First-principles data

According to TASK on r2SCAN geometries, monoclinic β-Ga2O3 (C2/m) with 2.5% of the Ga atoms replaced by Sb (9.5×10²⁰ cm⁻³) (neutral dopants periodically arranged on Cs sites with 6-fold oxygen coordination, undoped lattice constants from r2SCAN, SOC omitted) (remark: not checked against measurements) has a doped-to-undoped conduction band velocity ratio at the filling level for one electron per dopant, corrected for supercell band folding of 0.94, a fraction of spectral weight remaining in the unfolded conduction band at the one-electron-per-dopant filling level of 87 %, a Sb contribution to the conduction band at the energy reached by filling it with one electron per dopant of 2.2 % and a percentage contribution of the replaced atom to the undoped conduction band, at the level it would fill to if each dopant gave one electron of 1.3 %.
According to ωB97M-V//ωB97X-D3(BJ), the gas-phase dissociation Rh(hfac)(CO)2 → Rh(hfac)(CO) + CO (hfac: hexafluoroacetylacetonato) (remark: not checked against measurements) has a BDE at 0 K of 2.04 eV.
According to RPBE on r2SCAN geometries, Ni diffusion by exchange with a vacancy in tantalum mononitride in P-6m2 (on the N sublattice, in a pair with one N vacancy) (remark: not checked against measurements; may not be converged with the cell's size) has a binding energy of the solute–vacancy pair (positive values mean binding) of 1.04 eV.
At the DD-r2SCAN level, a defect pair of interstitial F and a substitutional W impurity at the In site in IGZO in P2/m (cation-ordered structure, lowest-energy configuration for each charge state) (remark: the supercell may bias an open shell's anisotropy; not checked against measurements) shows a ∂E^f/∂ε_biax, (001) plane, tensile ε > 0, q = +1, EF = VBM of 13 meV/% and a formation energy strain slope, uniaxial tension ∥ [100], q = +1, EF − E_VBM = 0 of -12 meV/%.